First-principles data

the gas-phase ion-pair formation e⁻ + GeMe(NMe2) → GeMe⁺ + NMe2⁻ + e⁻ | B2GP-PLYP-D3(BJ)//ωB97X-D3(BJ) (remark: not checked against measurements) | thermochemical threshold at 0 K 9.85 eV
the gas-phase dissociative electron attachment e⁻ + Nb(NtBu)Cl3 → Nb(NtBu)Cl2⁻ + Cl | r2SCAN-D4//ωB97X-D3(BJ) (remark: not checked against measurements; a ground state's spin is unsure) | thermochemical threshold at 0 K 3.10 eV
gas-phase ion-pair dissociation e⁻ + PHBr → PBr⁺ + H⁻ + e⁻ | ωB97M-V//ωB97X-D3(BJ) (remark: not checked against measurements) | thermochemical threshold at 0 K 11.18 eV
gas-phase dissociative electron attachment e⁻ + AsHMe2 → AsHMe⁻ + CH3 | ωB97M-V//ωB97X-D3(BJ) (remark: not checked against measurements) | thermochemical threshold at 0 K 1.82 eV
gas-phase dissociative electron attachment e⁻ + ZnMe(NiPr2) → Zn(NiPr2) + CH3⁻ | B2GP-PLYP-D3(BJ)//ωB97X-D3(BJ) (remark: not checked against measurements) | thermochemical threshold at 0 K 3.25 eV
gas-phase dissociative electron attachment e⁻ + SiH3Et → SiH2Et⁻ + H | PBE0-D3(BJ)//ωB97X-D3(BJ) (remark: not checked against measurements) | thermochemical threshold at 0 K 2.63 eV
gas-phase DEA reaction GaCl2(NH3) + e⁻ → GaCl(NH3) + Cl⁻ | PBE0-D3(BJ)//ωB97X-D3(BJ) (remark: not checked against measurements) | thermochemical threshold at 0 K -0.90 eV
the gas-phase ion-pair formation e⁻ + SiCl3(OH) → SiCl2(OH)⁺ + Cl⁻ + e⁻ | CCSD(T)//ωB97X-D3(BJ) (remark: not checked against measurements) | thermochemical threshold at 0 K 8.77 eV
the gas-phase dissociative electron attachment e⁻ + IrFCl → IrF + Cl⁻ | CCSD(T)//ωB97X-D3(BJ) (remark: not checked against measurements; includes a large, rough spin-orbit shift) | thermochemical threshold at 0 K 0.59 eV
gas-phase dissociative electron attachment e⁻ + Ru(MeCp)(NH2) → Ru(NH2) + MeCp⁻ | B2GP-PLYP-D3(BJ)//ωB97X-D3(BJ) (remark: not checked against measurements) | thermochemical threshold at 0 K 3.18 eV
gas-phase dissociative electron attachment e⁻ + ScCl2(NHMe) → ScCl2⁻ + NHMe | PBE0-D3(BJ)//ωB97X-D3(BJ) (remark: not checked against measurements) | thermochemical threshold at 0 K 2.59 eV
the gas-phase dissociative ionization e⁻ + WCl5(OH2) → WCl5 + H2O⁺ + 2 e⁻ | PBE0-D3(BJ)//ωB97X-D3(BJ) (remark: not checked against measurements) | thermochemical threshold at 0 K 13.00 eV